Formula & Symmetry & Method & Result \\
\hline
K2CaPbF6 & P21/c & r2SCAN & cell volume per atom 18 A^3/atom \\
K3V(PO4)2 & P-3m1 & r²SCAN+U & electron effective mass 5.00 m_0 \\
BiPd2Zr2 & No. 127 & r2SCAN & ε1 at 633 nm 5.2; imaginary dielectric function ε2(633 nm) 25 \\
Al8Fe9Sc2 & No. 166 & r2SCAN & PDOS(EF) of scandium 3d orbitals per eV per atom of Sc 0.31; PDOS(EF) of iron 3d orbitals per eV per atom of Fe 0.64; PDOS(EF) of aluminum 3p orbitals per eV per atom of Al 0.19 \\
Mg2Li2RbF7 & No. 139 & r2SCAN & mn* parallel to the (001) plane 0.53 m_0; electron effective mass along [001] 0.63 m_0 \\
NaCrS2O8 & No. 147 & HSE06 & magnitude of the largest Cr magnetic moment within atomic spheres 2.46 Bohr magnetons \\
GaPrTeO6 & No. 163 & r²SCAN shifted to the HSE06 gap & ordinary index no at 589 nm (E ⊥ c) 1.89; refractive index nc at 589 nm 1.88 \\
Ga4MoTi3 & No. 31 & r2SCAN & ρλ along the worst axis 25.3 ×10⁻¹⁶ Ω m² \\